Computed values

With HSE06 ΔSCF on r2SCAN+rVV10 geometries, we obtain for a surface Zn atom (bonded to 4 O; 1.8 Å below the adsorbate-free surface's top heavy atom) beside intact adsorbed RuCp2 on bare a-InGaZnO4 surface (adsorbed at a surface density of 0.86 × 10¹⁴ per cm²) (remark: its lab check passed, but had no case like this; one small patch, and a learned potential made the glass; a bond of the surface opens) a core-level Zn 2p3/2 binding-energy shift (relative to the substrate's own line) of 0.29 eV.

With one-shot HSE06 on r2SCAN+rVV10 orbitals and geometries, we obtain for a slab model of the tetragonal HfO2 (101) surface (P42/nmc, free-standing, 6 cation layers) (Miller indices based on a 3.6 × 3.6 × 5.2 Å unit cell, unpassivated, 1 Ba_Hf + 1 V_O per 45 Å² cell, Ba in the first subsurface cation layer) (remark: not checked against measurements; the doped film is only metastable) a solution energy (taking up rock-salt BaO and giving off monoclinic HfO2) of -0.110 eV per Ba.

With scalar-relativistic r2SCAN, we obtain for the isolated neutral Tc–Cs diatomic system (lowest-lying state found, unrestricted orbitals) an expectation value of S² (2.4 Å apart) of 6.03 and an expectation value of S² (2.6 Å apart) of 6.05.

With DFT (PBEsol), we obtain for Li2CdSn in Fm-3m, cubic (r2SCAN lattice parameters and atomic positions) (remark: the lattice has imaginary phonons at 295 K in one or more functionals) a product ρλ of resistivity and mean free path (constant mean free path) of 11.7 ×10⁻¹⁶ Ω m².

Calculations on a surface Ta atom (bonded to 3 N, and to 2 O of the adsorbate; 0.2 Å above the adsorbate-free surface's top heavy atom) beside reacted O3 (split into 3 × O (on Ta)) on TaN(100) (cubic, clean, distorted) (adsorbed at a surface density of 0.65 × 10¹⁴ per cm²) with RPBE ΔSCF on r2SCAN+rVV10 geometries (remark: its lab check passed, but had no case like this; the thin slab distorts; the surface is metastable, as it has a lower form; the slab is probably too thin, so it may be 0.4 eV off; other products may be lower) yield a core-level Ta 4f7/2 binding-energy shift (relative to the substrate's own line) of 0.44 eV.

Calculations on gaseous FeBr(CO) (name: bromo(carbonyl)iron) with r2SCAN-D4//ωB97X-D3(BJ) (remark: not checked against measurements) yield a vertical ionization energy of 8.74 eV, an adiabatic ionization energy of 8.53 eV, a vertical electron affinity of 1.31 eV, an adiabatic electron affinity of 1.49 eV and an anion vertical detachment energy of 1.57 eV.

With transition-state theory on ωB97M-V//r2SCAN+rVV10, we obtain for the reaction [C2H3O2]* + Ru(tmm)(CO)3 → [C2H3O2]Ru(tmm)(CO)2* + CO (Ru(tmm)(CO)3 = tricarbonyl(trimethylenemethane)ruthenium) at a full inhibitor layer of acetic acid (bound by AcOH + OH* → C2H3O2* + H2O; 6.7 per nm²), less one molecule per cell, on amorphous HfO2 surface bearing 6.7 OH groups per nm² (1.19 nm² slab cell, gas phase at 10 Pa) (remark: not checked against measurements; an unconfirmed saddle; one patch of a glass that a learned potential made; with estimated vibrations) a Arrhenius activation energy of the reaction from the adsorbed state (250 °C) of 1.61 eV, a log10 of the rate constant of the reaction from the adsorbed state in s⁻¹ (250 °C) of -2.3, a log10 of the reverse rate constant in s⁻¹ (250 °C) of 5.2 and a log10 of the reaction probability per collision (250 °C) of -15.6.

With ωB97M-V//ωB97X-D3(BJ), we obtain for the gas-phase dissociation GeF4(PMe3) → GeF3(PMe3) + F (remark: not checked against measurements) a bond dissociation energy at 0 K of 5.17 eV.

With rev-vdW-DF2, we obtain for Al(CH3)F2 adsorbed on Mo(321) (remark: this method missed its lab check on binding energies) a harmonic free energy of adsorption at 10 Pa (200 °C) of -1.08 eV, a harmonic free energy of adsorption at 10 Pa (300 °C) of -0.81 eV and a harmonic free energy of adsorption at 10 Pa (400 °C) of -0.55 eV.

With r2SCAN+rVV10//rev-vdW-DF2, we obtain for solid Ru(C5H4Me)2 (hypothetical molecular crystal built by substitution into the Fe analogue's structure, P21/c, 4 f.u. per primitive cell) (remark: the same calculation in rev-vdW-DF2 missed its lab check on differences between like compounds; melting and decomposition are ignored) a log10 of the vapor pressure in Pa (25 °C) of -1.1, a log10 of the vapor pressure in Pa (75 °C) of 1.3, a log10 of the vapor pressure in Pa (125 °C) of 3.0 and a sublimation temperature at a vapor pressure of 1 Torr of 371 K.

With B2GP-PLYP-D3(BJ)//ωB97X-D3(BJ), we obtain for the gas-phase dissociative ionization e⁻ + Si(OMe)4 → Si(OMe)3⁺ + OCH3 + 2 e⁻ (remark: not checked against measurements) a thermochemical threshold energy at 0 K of 11.29 eV.

With CCSD(T)//ωB97X-D3(BJ), we obtain for the gas-phase dissociative ionization e⁻ + PH2Me → PHMe + H⁺ + 2 e⁻ (remark: not checked against measurements) a thermochemical threshold energy at 0 K of 17.02 eV.

With r2SCAN+rVV10//rev-vdW-DF2, we obtain for the surface reaction CH2C(C)CC_ads → CH2CCC_ads + C_ads over Ru(0001) (remark: the same calculation in rev-vdW-DF2 missed its lab check) an activation barrier from the adsorbed reactant of 1.39 eV.

With r2SCAN+rVV10, we obtain for tetragonal (P42/nmc) ZrO2:La with La at a cation-site fraction of 12.5% and compensating V_O at an O-site fraction of 3.12% (polar-phase (001) in-plane lattice, ε∥ = 0%, this phase in its lowest-energy epitaxial orientation, single quasirandom Zr28La4O62 supercell) (remark: the tetragonal cell is distorted, and is tetragonal only on average) a volume per cation site of 34.89 Å³ and a mean in-plane stress (positive if tensile) of 0.8 GPa.

Calculations on tricarbonyl(trimethylenemethane)ruthenium adsorbed on a full inhibitor layer of acetylacetone (enol) (bound by Hacac + OH* → C5H7O2* + H2O; 3.1 per nm²), less one molecule per cell, on amorphous Ta2O5 surface bearing 4.7 OH groups per nm² (1.27 nm² slab cell, gas phase at 10 Pa) with transition-state theory on r2SCAN+rVV10 (remark: not checked against measurements; one patch of a glass that a learned potential made; the slab has a lower form; with estimated vibrations) yield a log10 of the equilibrium fractional coverage by the intact molecule, ignoring reactions (250 °C) of -6.1.

With rev-vdW-DF2//r2SCAN+rVV10, we obtain for the etch step *Ti + *OH + HF(g) + NH3(g) → *Ti-F + H2O(g) + NH3(g) (HF turning OH into H2O, with NH3 as the proton's relay) on hydroxylated TiO2(001) (anatase), 4.7 terminal OH nm⁻² (1.28 nm² surface cell) (remark: not checked against measurements; a barrierless path may exist; a higher saddle may lie on the way; the product is barely a minimum; the saddle covers only a later part of the step; the saddle covers only part of the step) a reverse barrier (from the adsorbed products) of 0.01 eV.

Calculations on a silicon atom occupying an oxygen lattice site in LiNbO3-type lithium metatantalate (chemical potentials referenced to the elemental phases) with r2SCAN with HSE06 band edges (remark: an unsure finite-size correction; not checked against measurements) yield a formation energy with Fermi level in mid gap of 0.22 eV and a most stable charge with Fermi level in mid gap of 6 e.

With r2SCAN-D4/SMD//B3LYP-D4, we obtain for the aqueous reaction Si(CH3)3(OSi(OH)3) + HF → SiF(CH3)3 + Si(OH)4 (undissociated molecules at 1 mol/L in pure water, no explicit solvent) (remark: checked against only a few measurements; the continuum hydrates HF too weakly) a Gibbs energy of reaction at 25 °C of -41.7 kJ/mol.

With HSE06 hybrid DFT, we obtain for the S-on-Mo substitutional defect in unsupported monolayer 2H-MoS2 subjected to 2% equibiaxial compression a most stable charge with Fermi level in mid gap of 0.00 e, a highest stable charge of 1 e and a lowest stable charge of -1 e.

Calculations on the reaction [C6H6N]* + MoCl5 → Cl* + [C6H6N]MoCl4 at a full inhibitor layer of aniline (bound by aniline → C6H6N* + H*; 4.5 per nm²) on bare C54-TiSi2(001) (1.57 nm² cell) with optB88-vdW//r2SCAN+rVV10 (remark: not checked against measurements; the slab has a lower form) yield a reaction energy (from the separated reactants to the adsorbed products) of 0.99 eV and a reaction energy (from the separated reactants to the separated products) of -0.47 eV.

With HSE06 hybrid DFT, we obtain for a Si dangling bond with three C neighbors and an added H atom near the 4H-SiC(11-20)/SiO2 interface (0.8 Å deep in the 4H-SiC, measured from interface 1) (remark: one site in one model; this method missed its lab check) an isotropic C-13 hyperfine coupling of the atom with the most spin (charge state +1) of 10.1 MHz.

Calculations on the reaction O-H* + MoCp2H2 → O-MoH(C5H5)2* + H2 (MoCp2H2 = bis(cyclopentadienyl)dihydridomolybdenum) at a full inhibitor layer of bis(dimethylamino)dimethylsilane (bound by SiMe2(NMe2)2 + H* → SiC4H12N* + C2H7N; 2.1 per nm²) on amorphous SiO2 with 4.1 OH per nm² (1.45 nm² cell) with r2SCAN+rVV10 (remark: not checked against measurements; one patch of a glass that a learned potential made; the separated products may be too high; the slab has a lower form) yield a reaction energy (from the separated reactants to the separated products) of 0.50 eV.

Calculations on the pre-reaction complex of the gas-phase insertion PtCl2(CO)2 + SiF2 → Pt(SiClF2)Cl(CO)2 (multiplicity = 1) with ωB97X-D3(BJ) yield a Pt-Cl distance (bond that the reaction breaks) of 2.31 Å, a Pt-Cl Mayer bond order (bond that the reaction breaks) of 0.66, a Pt-Si distance (bond that the reaction forms) of 3.66 Å, a Pt-Si Mayer bond order (bond that the reaction forms) of 0.03, a Si-Cl distance (bond that the reaction forms) of 2.69 Å and a Si-Cl Mayer bond order (bond that the reaction forms) of 0.32.

With r2SCAN meta-GGA, we obtain for a free-standing 0.64 nm diameter [001] nanowire of dinickel silicide in Pnma, orthorhombic (wire stoichiometry Ni14Si7, 21 atoms in the 1D unit cell, temperature 300 K, axial current flow) (remark: not checked against measurements) a ballistic conductance (Fermi level shifted by -0.2 eV) of 3.59 G₀, a ballistic conductance (Fermi level shifted by -0.1 eV) of 2.45 G₀, a ballistic conductance (Fermi level shifted by +0.1 eV) of 3.13 G₀ and a ballistic conductance (Fermi level shifted by +0.2 eV) of 2.58 G₀.